First-principles data

* amorphous oxide of In and Ga in the atomic ratio 2:1, In atom (bonded to 5 O; 2.87 Å from the defect) at an O vacancy with one H 2.6 Å away (charge -1; as H on metal; the missing O was bonded to 2 In and 1 Ga; the metals nearest to the vacant site are In at 1.4 Å, In at 1.9 Å, Ga at 2.2 Å, In at 3.4 Å and In at 3.4 Å): r2SCAN (remark: not checked against measurements; a learned potential made the glass; metals trap two of the electrons, and in HSE06 such forms are almost never as stable as charge +1; without the cell's charged background, about 0.2 eV higher per unit of positive charge; with the core hole its sign may differ) initial-state In 1s core-level binding energy shift relative to the In average in the defect-free film -0.09 eV, initial-state indium 1s core-electron binding energy minus that of the same atom without the defect 0.19 eV